According to r2SCAN on HSE06 geometries, Al on Ge's site next to F on O's site in α-quartz GeO2 in P3121 (charge +1, spin 1/2, about C1 symmetry, nucleus: Ge with 4 O at 1.73 to 1.75 Å, 4.03 Å from the atom with the most spin) (remark: HSE06, which gave the structure, may spread the hole too far; the isotropic part lacks core polarization) has an a_iso(⁷³Ge) of 4.63 MHz and a uniaxial part (A∥ − A_iso)/2 of the Ge-73 hyperfine tensor of -0.08 MHz.